aluminum nitride, H interstitial defect adjacent to Ca incorporated on the Al sublattice (H_i–Ca_Al), net magnetization 0 μB (q = 0), 1 μB (q = -1), metastable geometry for q = -1 by DD-r2SCAN (remark: one charge is never the lowest (negative U)) -> charge-state transition level (-1/0) referenced to the VBM 6.04 eV, charge-state transition level (-1/0) under the CBM 0.61 eV